* Ti₃MgC (Pm-3m), In_{Mg}, 1 in 8: r²SCAN+SOC (remark: doubtful: it includes the strain energy of another functional's geometry) energy of substitution -1.47 eV
* lanthanum indate (LaInO₃) (P6₃/mmc), Ba_{La}, 1 in 6: DD-r²SCANH total magnetic moment per cell 1 μ_B, largest local magnetic moment (spin contribution) 0.118 μ_B
* ordered ReS₀.₅Te₁.₅ (P-1), two-dimensional crystal, 1 layer: PET-OMAD-S+D3(BJ) (machine-learned potential) heat of formation -0.04 eV atom⁻¹
* Ba3Si2As4 (C2/c), Sb substituting for As (next to 2 Si), 1 in 16: HSE06 cell parameter a 9.645 angstrom, cell length b 17.63 angstrom, c 7.804 angstrom, ⟨d_NN⟩ (dopant site, 2-fold coordination) 2.599 angstrom, relative variation of the volume per atom 1.059 %
* TaTi3Si4 (Cmc21): PET-OMAD-S (machine-learned potential) modulus of rigidity (Hill average) 100.8 GPa, Young's modulus (Voigt–Reuss–Hill average) 249.3 GPa, maximum phonon frequency at Γ (simulation cell) 468.4 1/cm, energy of mixing ΔE_mix (reference states: TiSi and TaSi, both in space group Pnma) -15.00 meV atom⁻¹, Poisson's ratio (Hill) 0.236, longitudinal sound speed in the polycrystalline material 6.860 km/s
* Au₂EuGe₂ (I4/mmm): PBEsol heat of formation -0.57 eV atom⁻¹
* RhFe₅ (P-3m1), neutral V_{Rh}, 36-atom cell: r2SCAN average DOS within approximately ±0.4 eV of the Fermi level 0.625 states/eV per atom, spin polarization near E_F -51.65 %, largest local magnetic moment (spin contribution) 2.921 μ_B
* CuNiYMg(1 1 0) (F-43m), 9.2 Å film: HISS+SOC (remark: doubtful: it includes the strain energy of another functional's geometry) γ_surf 1.00 J/m2